{"compound": "dried a-SiO₂ slab with a free OH coverage of 1.4 nm⁻² and strained Si exposed at the surface", "system": "C atom (bonded to 3 H and Si; C-Si 1.85 Å) of intact adsorbed SiMe2(NMe2)2, θ = 0.69 nm⁻²", "method": "PBEsol ΔSCF on r²SCAN+rVV10 geometries", "remark": "not checked against measurements; one small patch, and a learned potential made the glass; the surface is metastable, as it has a lower form", "core-level C 1s binding-energy shift (relative to C bonded to 3 H and Si in gaseous SiMe2(NMe2)2) [eV]": 1.11}
{"compound": "amorphous Al₂O₃ surface at a coverage of 7.2 OH per nm²", "system": "C atom (in C2H6ClSi; bonded to 3 H and Si; one of 2 alike) of reacted SiMe2Cl2 (split into C2H6ClSi (on O) and Cl (with no bond to the surface)), θ = 0.90 nm⁻²", "method": "PBEsol ΔSCF on r²SCAN+rVV10 geometries", "remark": "not checked against measurements; one small patch, and a learned potential made the glass; the surface is metastable, as it has a lower form; other products may be lower", "core-level C 1s binding-energy shift (relative to C bonded to 3 H and Si in gaseous SiMe2Cl2) [eV]": -1.43}
{"compound": "Ir(111) surface with a 1/4 ML (2×2) oxygen overlayer in fcc hollow sites", "system": "C atom (in C14H17Ru; bonded to 2 H and 2 C; one of 2 alike) of the adsorbed product of the step Ru(EtCp)2 → C14H17Ru* + H* (Ru(EtCp)2 dissociates at a C-H bond of an ethyl's CH3), θ = 0.98 nm⁻²", "method": "PBEsol ΔSCF on r²SCAN+rVV10 geometries", "remark": "not checked against measurements; the product may have lower forms", "core-level C 1s binding-energy shift (relative to C bonded to 2 H and 2 C in gaseous Ru(EtCp)2, after adding the adsorbate-free surface's work function) [eV]": -1.04}
{"compound": "clean Cu(111)", "system": "C atom (in C5H5; bonded to H and 2 C) of reacted MgCp2 (split into C5H5Mg (on Cu) and C5H5 (on Cu)), θ = 1.14 nm⁻²", "method": "PBEsol ΔSCF on r²SCAN+rVV10 geometries", "remark": "not checked against measurements; other products may be lower", "core-level C 1s binding-energy shift (relative to C bonded to H, 2 C and Mg in gaseous MgCp2, after adding the adsorbate-free surface's work function) [eV]": -0.88}
{"compound": "pristine RuAl (110) facet", "system": "C atom (bonded to 3 H and N; one of 8 alike) of intact adsorbed Zr(NMe2)4, θ = 1.00 nm⁻²", "method": "RPBE ΔSCF on r²SCAN+rVV10 geometries", "remark": "not checked against measurements", "core-level C 1s binding-energy shift (relative to C bonded to 3 H and N in gaseous Zr(NMe2)4, after adding the adsorbate-free surface's work function) [eV]": -0.72}
{"compound": "Ru(0001) slab with an ordered (2×2) overlayer of O adatoms in threefold hcp positions (¼ monolayer)", "system": "C atom (in C7H9Ru; bonded to 3 C and Ru) of the adsorbed product of the step Ru(EtCp)2 → Ru(EtCp)* + EtCp*, θ = 0.99 nm⁻²", "method": "r²SCAN ΔSCF on r²SCAN+rVV10 geometries", "remark": "not checked against measurements; the product may have lower forms", "core-level C 1s binding-energy shift (relative to C bonded to 3 C and Ru in gaseous Ru(EtCp)2, after adding the adsorbate-free surface's work function) [eV]": 0.16, "initial-state part of the C 1s shift (relative to C bonded to 3 C and Ru in gaseous Ru(EtCp)2, after adding the adsorbate-free surface's work function) [eV]": 2.24, "final-state (screening) part of the C 1s shift (relative to C bonded to 3 C and Ru in gaseous Ru(EtCp)2, after adding the adsorbate-free surface's work function) [eV]": -2.08}
{"compound": "hydroxylated monoclinic HfO2(-111), with 2.3 terminal OH and 2.3 bridging OH per nm²", "system": "C atom (bonded to 2 H, N and C) of intact adsorbed BuNH2, coverage 0.76 per nm²", "method": "PBEsol ΔSCF on r²SCAN+rVV10 geometries", "remark": "not checked against measurements", "core-level C 1s binding-energy shift (relative to C bonded to 2 H, N and C in gaseous BuNH2) [eV]": -0.29}
{"compound": "O(2×1)/Mo(110) with threefold-hollow adsorption at θ_O = 0.5", "system": "C atom (in C2H5O; bonded to 3 H and C) of reacted Si(OEt)4 (split into C6H15O3Si (on Mo and O) and C2H5O (on Mo)), θ = 0.89 nm⁻²", "method": "r²SCAN ΔSCF on r²SCAN+rVV10 geometries", "remark": "not checked against measurements; other products may be lower", "core-level C 1s binding-energy shift (relative to C bonded to 3 H and C in gaseous Si(OEt)4, after adding the adsorbate-free surface's work function) [eV]": -0.41, "initial-state part of the C 1s shift (relative to C bonded to 3 H and C in gaseous Si(OEt)4, after adding the adsorbate-free surface's work function) [eV]": 1.36, "final-state (screening) part of the C 1s shift (relative to C bonded to 3 H and C in gaseous Si(OEt)4, after adding the adsorbate-free surface's work function) [eV]": -1.77}
{"compound": "hydrogen-passivated Si(100)-2×1 surface with a single H on every dimer atom", "system": "C atom (in C6H18N3Sn; bonded to 3 H and N; one of 6 alike) of the adsorbed product of the step Si-H* + Sn(NMe2)4 → Si-Sn(NMe2)3* + HNMe2, θ = 0.85 nm⁻²", "method": "PBEsol ΔSCF on r²SCAN+rVV10 geometries", "remark": "not checked against measurements; the product may have lower forms", "core-level C 1s binding-energy shift (relative to C bonded to 3 H and N in gaseous Sn(NMe2)4) [eV]": -1.11}
{"compound": "bare, distorted (100) surface of cubic TaN", "system": "C atom (bonded to O and Mo; one of 4 alike) of intact adsorbed Mo(CO)6, θ = 0.65 nm⁻²", "method": "PBEsol ΔSCF on r²SCAN+rVV10 geometries", "remark": "not checked against measurements; the thin slab distorts; the surface is metastable, as it has a lower form; the slab is probably too thin, so it may be 0.4 eV off", "core-level C 1s binding-energy shift (relative to C bonded to O and Mo in gaseous hexacarbonylmolybdenum, after adding the adsorbate-free surface's work function) [eV]": -3.71}
{"compound": "clean Si-Co-Si trilayer-terminated CoSi₂(111)", "system": "C atom (bonded to 3 H and N; one of 8 alike) of intact adsorbed Sn(NMe2)4, θ = 0.91 nm⁻²", "method": "PBEsol ΔSCF on r²SCAN+rVV10 geometries", "remark": "not checked against measurements; partly dissociated, with a bond stretched by over 18%; at best metastable, as a reacted form is lower", "core-level C 1s binding-energy shift (relative to C bonded to 3 H and N in gaseous Sn(NMe2)4, after adding the adsorbate-free surface's work function) [eV]": -0.41}
{"compound": "clean β-Si₃N₄(0001) surface", "system": "C atom (bonded to 3 H and C; C-C 1.52 Å) of intact adsorbed acetylacetone (enol), θ = 0.67 nm⁻²", "method": "PBEsol ΔSCF on r²SCAN+rVV10 geometries", "remark": "not checked against measurements; the surface is metastable, as it has a lower form; at best metastable, as a reacted form is lower", "core-level C 1s binding-energy shift (relative to C bonded to 3 H and C in gaseous Hacac, 1.49 Å from its heavy neighbour) [eV]": -0.48}